Computed values

| Crystal | Symmetry | System | Method | Remark | Result |
|---|---|---|---|---|---|
| cubic ZnS | - | interstitial oxygen (Oᵢ) diffusion, path: the lowest for long-range travel, charge 0 | r²SCAN | not checked against measurements | ΔP_min, lowest principal value of the transition-state elastic dipole tensor less the orientational average of the ground-state one (P > 0 for expansion) -1.5 eV; middle eigenvalue of ΔP = P_saddle − ⟨P_ground state⟩, with ⟨ ⟩ the average over orientations (positive for lattice expansion) -0.3 eV; ΔP_max, largest principal elastic dipole of the transition state after subtracting the orientation-averaged ground-state dipole (positive for dilatation of the crystal) 2.0 eV |
| two-atom system of uncharged Sc and Ni in free space | - | lowest-lying state found, measured from the free-atom dissociation limit | scalar-relativistic ωB97M-V | not checked against measurements | pair interaction energy at an interatomic distance of 1.8 Å -0.681 eV |
| gas-phase ion-pair formation e⁻ + CH2NH2 → CH2=NH⁺ + H⁻ + e⁻ | - | parent molecule: aminomethyl radical | ωB97M-V//ωB97X-D3(BJ) | not checked against measurements | 0 K thermochemical threshold energy 10.67 eV |
| 3-layer stack of H-MoTe2 in AbA BcB AbA stacking | - | stacking written from the bottom layer up, anion sites capitalized | LDA | not checked against measurements | valence band maximum with respect to the top-surface vacuum level -4.972 eV; conduction band minimum relative to the top vacuum level -4.122 eV |
| electron-induced cleavage of a free RhH(CO)₂ molecule into neutral RhH(CO), the CO⁺ fragment ion and 2 outgoing electrons | - | - | PBE0-D3(BJ)//ωB97X-D3(BJ) | not checked against measurements | 0 K thermochemical threshold energy 15.72 eV |
| gas-phase GaF₃···SiH₂Cl₂ adduct formed prior to ligand exchange to GaClF₂ and SiH₂ClF | - | singlet state | ωB97X-D3(BJ) | - | Ga-F internuclear distance for the bond broken in going from reactants to products 1.77 Å; Mayer bond order for the gallium–fluorine bond that undergoes cleavage in the reaction 0.87; Si-Cl internuclear distance for the bond broken in going from reactants to products 2.13 Å; Mayer bond order for the silicon–chlorine bond that undergoes cleavage in the reaction 0.92; Ga–Cl separation for the bond created by the reaction 2.42 Å; Ga-Cl Mayer bond order (bond formed by the reaction) 0.41 |
| monoclinic ZrO2 | P21/c | interstitial Cr | r2SCAN with HSE06 band edges | a lower state may be missing; less sure for a partly filled d or f shell; an unsure finite-size correction; the carriers may be the host's own; a charge may not be stable; the host's gap may be too narrow | trap level E_t − E_v (5+/4+) 0.41 eV; trap depth E_c − E_t (5+/4+) 4.80 eV |
| homogeneous gas-phase protolytic reaction between SiCl₄ and CH₃OH producing SiCl₃OCH₃ and HCl | - | - | ωB97M-V//ωB97X-D3(BJ) | this method missed its lab check on activation energies | enthalpic barrier at 298 K from infinitely separated reactants along the singlet reaction path 64.7 kJ mol⁻¹ |
| amorphous In-Ga oxide (In:Ga = 2:1) | - | In atom (bonded to 6 O at 2.08 to 2.25 Å), defect-free, quenched sample 2 | r²SCAN | such values missed their lab check, which had only other elements; a learned potential made the glass | nuclear quadrupole interaction constant C_Q(¹¹⁵In) -160 MHz; quadrupole asymmetry parameter η 0.41 |
| Ru(0001) with a terrace Cl coverage of 4.0 nm⁻² | - | etch step *RuCl2 + *Cl → RuCl3(g) (the Ru is an adatom, and takes Cl from the terrace), surface unit cell of 1.01 nm² | r2SCAN+rVV10 | a structure isn't fully relaxed; other bonds change too | Ru-Cl separation at the saddle point (bond formed in the reaction) 2.57 Å; Ru-Cl interatomic distance at the saddle point, shorter of two bonds the reaction breaks 3.93 Å; r‡(Ru-Cl), longer of two cleaved bonds 4.39 Å; minimum possible magnitude of the TS imaginary frequency 51 1/cm |
| gaseous SiMeF3 | - | name: trifluoro(methyl)silane | ωB97M-V//ωB97X-D3(BJ) | the ion is at best metastable | silicon 3p content of the orbital containing the added electron in the relaxed negative ion 39 %; silicon 3s content of the orbital containing the added electron in the relaxed negative ion 25 %; fluorine 2p content of the orbital containing the added electron in the relaxed negative ion 17 %; portion of the geometry-optimised anion's extra-electron orbital falling outside the shells occupied in the free atoms 11 %; rms radius of the anion orbital holding the extra electron after geometry relaxation 1.9 Å |
| wurtzite Ga₀.₇₅Sc₀.₂₅N doped with 12.5% B on the cation sites | - | zero stress, one Ga₃₀Sc₁₂B₆N₄₈ special quasirandom structure (SQS), single-domain | LDA | not checked against measurements | stiffness coefficient C11 277 GPa; stiffness coefficient C12 141 GPa; stiffness coefficient C13 125 GPa; stiffness coefficient C33 248 GPa; stiffness coefficient C44 83 GPa |
| Mo(110) (clean surface) | - | ordered monolayer of the amine C10H6F17N (R-NH2 → RNH2*, R = 1H,1H,2H,2H-perfluorodecyl), molecular coverage 3.58 nm⁻², 1 per periodic cell | rev-vdW-DF2 | this kind of calculation missed its lab check; such changes were mostly too negative | ΔWF upon coating -1.17 eV |
| low-density non-crystalline InGaZnO₄ (mass density 4.75 g/cm³) | - | O atom (bonded to 1 In, 1 Ga and 1 Zn; 2.73 Å from the defect) at interstitial H (charge +1; as a hydroxyl; nearest metals In at 2.6 Å, In at 2.6 Å, Zn at 2.8 Å, In at 2.8 Å and Zn at 3.0 Å) | r²SCAN | not checked against measurements; a learned potential made the glass; without the cell's charged background, about 0.2 eV higher per unit of positive charge; with the core hole its sign may differ | O 1s BE shift (initial state only) vs. mean O BE of the defect-free film 0.20 eV; initial-state oxygen 1s core-electron binding energy minus that of the same atom without the defect 0.19 eV |
| adsorbed methanol on the bare (111) surface of rhodium | - | adsorbed without dissociation, 1.01/nm² | r2SCAN+rVV10 | this method missed its lab check | adsorption energy (negative if bound) -0.82 eV |
| aniline adsorbed on Si0.5Ge0.5(100)-(2×1), with one H on each dimer atom | - | adsorbed without dissociation, 0.82/nm² | r2SCAN+rVV10 | one random arrangement of the alloy | minimum nonbonded C(ads)···H(surf) distance 2.62 Å |
| fifth transition state in the aqueous cleavage of the Si-N bond of Si(SiH3)(NH2)2-NHSiH3 (a cluster model of silicon-rich nitride) by HF | - | 3 further explicit waters, etchant at 1 mol/L, associative path; at this point: H transfer | B3LYP-D4/C-PCM | - | Si–N_LG distance (LG: leaving group) 2.043 Å; magnitude of the imaginary frequency ν‡ 1012 1/cm |
| dissociation of adsorbed AlF₂ into adsorbed AlF and F on the Al/Ir-terminated IrAl(110) surface | - | - | harmonic transition-state theory on RPBE//rev-vdW-DF2 | - | 200 °C forward rate constant, log10(k/s⁻¹) 3.4; 300 °C forward rate constant, log10(k/s⁻¹) 5.1; 400 °C forward rate constant, log10(k/s⁻¹) 6.3; log10 of the reverse reaction rate per site in s⁻¹ at unit coverages and 300 °C 10.8 |
| the gas-phase reaction TeH(nPr) → TeH2 + propene | - | - | r2SCAN-D4//PBE0-D3(BJ) | not checked against measurements | one-step enthalpic barrier at 298 K 187.7 kJ mol⁻¹ |
| gas-phase insertion TiCpCl3 + SiCl2 → Ti(SiCl3)CpCl2 | - | - | ωB97X-D3(BJ) | - | charge on the titanium centre in the product by Hirshfeld partitioning 0.27 e; charge on the silicon centre in the product by Hirshfeld partitioning 0.20 e |
| a-Al₂O₃ (7.2 OH/nm²) | - | reaction O-H* + Hf(OtBu)4 → O-Hf(OtBu)3* + tBuOH (Hf(OtBu)4 = tetrakis(tert-butoxo)hafnium), 2.22 nm² surface unit cell | r2SCAN+rVV10 | this method missed its lab check on barriers; an approximate top, which may be no true saddle; includes a surface proton's move; one patch of a glass that a learned potential made; other bonds change too; the slab has a lower form | ΔE‡ (from the adsorbed state) 0.23 eV |
| a-Ta₂O₅ (4.7 OH/nm²) | - | reaction O-H* + HfCl4 → O-HfCl3* + HCl at a full inhibitor layer of bis(dimethylamino)dimethylsilane (bound by SiMe2(NMe2)2 + H* → SiC4H12N* + C2H7N; 3.1 per nm²), less one molecule per cell,, A = 1.27 nm², P = 10 Pa | transition-state theory on HSE06-D3(BJ)//r2SCAN+rVV10 | not checked against measurements; one patch of a glass that a learned potential made; other bonds change too; the slab has a lower form; with estimated vibrations | log10 of the net rate per site in s⁻¹ at 150 °C, ignoring competing reactions 3.5; log10 of the net rate per site in s⁻¹ at 250 °C, ignoring competing reactions 2.8; log10 of the net rate per site in s⁻¹ at 350 °C, ignoring competing reactions 2.2 |
| Al on Se's site in free-standing monolayer 2H-MoSe2 | - | - | rev-vdW-DF2 | such values missed their lab check | trap level E_t − E_v (+/0) 0.01 eV; trap depth E_c − E_t (+/0) 1.48 eV; charge-state transition energy E(+1/0) on the absolute vacuum scale -5.52 eV; trap level E_t − E_v (0/−) 0.67 eV; trap depth E_c − E_t (0/−) 0.82 eV; charge-state transition energy E(0/-1) on the absolute vacuum scale -4.86 eV |
| Nb7As4 | C2/m | r2SCAN structure, axes b < c < a | r2SCAN + SOC + Boltzmann transport with a constant mean free path | the same calculation in r2SCAN missed its lab check; a component's sign depends on the scattering that is assumed | orientation-averaged normal Hall coefficient at 295 K (low field, negative for n-type conduction) -0.593 ×10⁻¹⁰ m³/C |
| β-MoSi₂ | P6₂22, No. 180 | iodine atom occupying a silicon lattice site | DD-RSH-CAM | - | nearest-neighbor I-Mo distance (charge state +3) 2.60 Å; I dopant offset from the lattice site at q = +3 0.01 Å; nearest-neighbor I-Mo distance (charge state +2) 2.61 Å; I dopant offset from the lattice site at q = +2 0.01 Å; nearest-neighbor I-Mo distance (charge state +1) 2.62 Å; I dopant offset from the lattice site at q = +1 0.03 Å |
| amorphous In-Ga-Zn-O (In:Ga:Zn = 10:1:1) | - | Ga atom (bonded to 4 O at 1.79 to 1.87 Å), melt-quench model no. 2, without defects | r²SCAN | such values missed their lab check; a learned potential made the glass | ⁷¹Ga quadrupolar coupling constant C_Q -14.7 MHz; quadrupole asymmetry parameter η 0.84 |
| AlClI₂_ad → AlClI_ad + I_ad on Al-terminated γ-TiAl (110) | - | - | r2SCAN+rVV10//rev-vdW-DF2 | this method puts whole depositions too far uphill; the slab's lower magnetic state isn't used | reaction energy with each species adsorbed separately 0.02 eV |
| clean Si(001)-(2×1) surface | - | reaction SiHCl3(g) → SiHCl2* + Cl* (dissociative adsorption; the two halves go to the two atoms of one dimer) at whichever two nearby dimer atoms give the lowest path (bare Si and bare Si), surface cell area 2.36 nm² | transition-state theory on HSE06-D3(BJ)//r2SCAN+rVV10 | r2SCAN+rVV10 missed its lab check on barriers; a barrierless path may exist | log10(k/s⁻¹) from the adsorbed state at 800 °C 11.3; log10(k/s⁻¹) from the adsorbed state at 1000 °C 11.4 |
| rutile TiO2 with 1 Ba for Ti and 2 interstitial H in 8 formula units | - | lowest arrangement found, stress-free, space group Cm | PBEsol | not checked against measurements; the rutile cell is partly reconstructed | ω_min of the optical phonons at Γ (26-atom cell, nonanalytic term excluded) 69 1/cm; frequency of the highest zone-center optical mode (26 atoms per cell, no LO/TO splitting) 3523 1/cm |
| non-crystalline In-Ga oxide of metal composition In:Ga = 1:1 | - | O atom (neighbours Ga at 1.85 Å (which has 5 O), In at 2.01 Å (5 O), In at 2.25 Å (6 O)), quenched structure 1, no defects, broadening of 1 eV, energy axis shifted so the ZnO peak matches experiment | LAK with a full core hole on r2SCAN geometries | such values missed their lab check; a learned potential made the glass | rising-edge energy at 0.25 Mb in the O K-edge absorption spectrum 531.45 eV; E_centroid (O K-edge XAS, 528–548 eV) 538.46 eV; O K-edge XAS peak position (1st of 4 peaks) 534.0 eV; O K-edge NEXAFS peak energy (2nd peak out of 4) 536.2 eV; O K-edge absorption peak energy (3rd of 4 peaks) 541.2 eV; photon energy of the 4th of 4 absorption maxima at the oxygen K edge 546.8 eV |
| (111)-oriented bixbyite In₂O₃ with a hydroxylated surface (bridging OH: 3.4 nm⁻²) | - | band of the symmetric C-H stretch of CH3 bonded to Si (3 modes per cell) at the reacting site after the step O-H* + SiMe3(NMe2) → O-SiMe3* + HNMe2, 1.8 nm² supercell | rev-vdW-DF2 | not checked against measurements; the product may have lower forms | out-of-plane IR intensity per cell 3.2 km/mol |
| H at an interstitial site in a-Ga₂O₃ | - | model 5 (180 atoms/cell) | HSE06 + transition-state theory with r2SCAN prefactors | a learned potential made the glass; the activation energy is too high, to judge by measurements | log D (base 10, D in cm²/s) at 100 °C with E_F pinned at the CBM and trapping in the -1 charge state -24.6; log D (base 10, D in cm²/s) at 200 °C with E_F pinned at the CBM and trapping in the -1 charge state -19.5; log D (base 10, D in cm²/s) at 300 °C with E_F pinned at the CBM and trapping in the -1 charge state -16.2; log D (base 10, D in cm²/s) at 400 °C with E_F pinned at the CBM and trapping in the -1 charge state -13.9 |